CaAg₆F₁₂ (space group P-1) / HSE06 / largest sphere-integrated Ag moment magnitude 0.59 Bohr magnetons / largest sphere-integrated F moment magnitude 0.17 Bohr magnetons
MnAsF₂ (space group P2₁/m) / HSE06 / largest sphere-integrated Mn moment magnitude 4.27 Bohr magnetons / largest sphere-integrated As moment magnitude 0.16 Bohr magnetons
Cu₃SnF₈ (space group C222) / HSE06 / largest sphere-integrated Cu moment magnitude 0.57 Bohr magnetons
SrPtSbO6 (space group P312) / HSE06 / largest sphere-integrated Pt moment magnitude 0.40 Bohr magnetons / largest sphere-integrated O moment magnitude 0.19 Bohr magnetons
Cs₃NaV₂Cl₉ (space group C2/m) / HSE06 / largest sphere-integrated V moment magnitude 2.37 Bohr magnetons
K₃CeF₈ (space group Pm-3m) / HSE06 / largest sphere-integrated F moment magnitude 0.14 Bohr magnetons
KBa₂Zn₃F₁₂ (space group R-3m) / HSE06 / largest sphere-integrated Zn moment magnitude 0.10 Bohr magnetons
Cr₂ZrSbO₈ (space group Cmmm) / HSE06 / largest sphere-integrated Cr moment magnitude 2.49 Bohr magnetons / largest sphere-integrated O moment magnitude 0.20 Bohr magnetons
Li₃Ni(PO₄)₂ (space group C2/m) / HSE06 / largest sphere-integrated Ni moment magnitude 2.21 Bohr magnetons / largest sphere-integrated O moment magnitude 0.14 Bohr magnetons
RbCoFe2Cl8 (space group P-1) / HSE06 / largest sphere-integrated Fe moment magnitude 4.05 Bohr magnetons / largest sphere-integrated Co moment magnitude 2.67 Bohr magnetons / largest sphere-integrated Cl moment magnitude 0.19 Bohr magnetons
Na₄PtO₄ (space group C2/m) / HSE06 / largest sphere-integrated Pt moment magnitude 0.72 Bohr magnetons / largest sphere-integrated O moment magnitude 0.35 Bohr magnetons
MgCr₂O₂(PO₄)₂ (space group Fddd) / HSE06 / largest sphere-integrated Cr moment magnitude 2.08 Bohr magnetons / largest sphere-integrated O moment magnitude 0.45 Bohr magnetons
KNaBiCl₆ (space group P312) / HSE06 / largest sphere-integrated Bi moment magnitude 0.13 Bohr magnetons / largest sphere-integrated Cl moment magnitude 0.12 Bohr magnetons
CaMn₅O₇ (space group P2₁/m) / HSE06 / largest sphere-integrated Mn moment magnitude 4.17 Bohr magnetons
Ba3PaO6 (space group R-3) / HSE06 / largest sphere-integrated O moment magnitude 0.26 Bohr magnetons
CaVSb₂O₈ (space group Cmmm) / HSE06 / largest sphere-integrated V moment magnitude 0.79 Bohr magnetons
Cs₂CaZn₃F₁₂ (space group R-3m) / HSE06 / largest sphere-integrated Zn moment magnitude 0.25 Bohr magnetons / largest sphere-integrated F moment magnitude 0.16 Bohr magnetons
CeOCl (cerium oxychloride) (space group P4/nmm) / HSE06 / largest sphere-integrated Ce moment magnitude 0.94 Bohr magnetons
Ba₂LaPdO₆ (space group Fm-3m) / HSE06 / largest sphere-integrated Pd moment magnitude 0.45 Bohr magnetons
K₂NaMgF₆ (space group Fm-3m) / HSE06 / largest sphere-integrated F moment magnitude 0.17 Bohr magnetons
Ca₅(O₂)(PO₄)₃ (space group P6₃/m) / HSE06 / largest sphere-integrated O moment magnitude 0.35 Bohr magnetons
NaCu₂HgF₈ (space group I422) / HSE06 / largest sphere-integrated Cu moment magnitude 0.81 Bohr magnetons
Rb₂LiHg₃F₁₂ (space group R-3) / HSE06 / largest sphere-integrated Hg moment magnitude 0.35 Bohr magnetons / largest sphere-integrated F moment magnitude 0.18 Bohr magnetons
ScZrF₆ (space group Fm-3m) / HSE06 / largest sphere-integrated Zr moment magnitude 0.50 Bohr magnetons